Simulation summary

reaction IrCp(CO)2* → IrCp(CO)* + CO* on Ir(111) precovered with 5.6 CO per nm², 1.61 nm² surface supercell
functional: optB88-vdW//rev-vdW-DF2
remark: the same calculation in rev-vdW-DF2 missed its lab check on clean surfaces' barriers; it binds differently on the clean surface
energy of the transition state less that on the clean surface, both relative to the gas: 0.96 eV

the reaction CH3CH(CH3)OH* → CH3CH(CH3)O* + H* on Ru(0001) precovered with 1.9 (MeCp) per nm², 1.59 nm² cell
functional: r²SCAN+rVV10//rev-vdW-DF2
remark: the same calculation in rev-vdW-DF2 missed its lab check on clean surfaces' barriers; the clean surface's cell may differ in width
energy of the transition state less that on the clean surface, both relative to the gas: 0.03 eV